* NbP2 (space group C2/m), -1% equibiaxial strain in (001): PBEsol energy relative to the unstrained cell 3.138 meV/atom, mean in-plane stress, positive in tension -3.123 GPa
* Co4Al4SiGe3 (space group I4mm): PBEsol+DMFT largest lasting moment of a d shell in the paramagnet 0.252 μB, largest instantaneous moment of a d shell 1.346 μB, mass enhancement of the quasiparticles 1.433
* YPt4Ag (space group F-43m): r2SCAN formation energy -0.79 eV per atom
* KInO2 (space group Pna21): LDA (remark: doubtful) hole mass (harmonic mean over directions) 1.630 m_e